DFT results

r²SCAN+rVV10 gives a Hf atom (in C6H18HfN3; bonded to 3 N, and to O of the surface) of the adsorbed product of the step O-H* + Hf(NMe2)4 → O-Hf(NMe2)3* + HNMe2 on (OH + H)/Ge(100)-(2×1) (one pair per dimer, all OH on one side of the row) (coverage 0.78 per nm²) (remark: the product may have lower forms) a minimum Hf–N bond length of 2.02 Å, a maximum Hf–N bond length of 2.07 Å, a hafnium–oxygen bond distance to the surface of 1.93 Å and a vertical distance above the highest heavy atom of the adsorbate-free surface of 1.7 Å. scalar-relativistic ωB97M-V predicts that a two-atom system of uncharged Rh and Cs in free space (lowest electronic state found, relative to the separate atoms) (remark: not checked against measurements) has an interaction potential at an internuclear distance of 0.8 Å of 681.9 eV, an interaction potential at an internuclear distance of 0.9 Å of 434.1 eV, an interaction potential at an internuclear distance of 1 Å of 274.4 eV, an interaction potential at an internuclear distance of 1.1 Å of 172.4 eV, an interaction potential at an internuclear distance of 1.2 Å of 108.2 eV and an interaction potential at an internuclear distance of 1.3 Å of 67.78 eV. HSE06 gives a pair made of an As monovacancy and a N-on-As substitution in gallium arsenide (charge 0, spin 1/2, about C1 symmetry, nucleus: As with 4 Ga at 2.43 to 2.56 Å, 2.56 Å from the atom with the most spin) (remark: this charge is never the stable one; the isotropic part lacks core polarization; in a test radical the isotropic part was over 25% off the all-electron value) a smallest-magnitude principal value of the ⁷⁵As hyperfine tensor of 144 MHz, an arsenic-75 hyperfine tensor eigenvalue with the middle absolute value of 147 MHz and a largest-magnitude principal value of the ⁷⁵As hyperfine tensor of 209 MHz. RPBE on rescaled rev-vdW-DF2 geometries gives one bromine atom incorporated on the molybdenum sublattice of tetragonal MoSi<sub>2</sub> at 5.0 Å below the silicon-terminated (112) face (remark: the same calculation in rev-vdW-DF2 missed its lab check on pure metals; metastable, as a structure with a displaced host atom lies lower) a substitutional formation energy E<sub>f</sub> (μ_Br from gaseous HBr minus 1/2 H<sub>2</sub>, μ_Mo from bulk solid Mo) of 7.78 eV.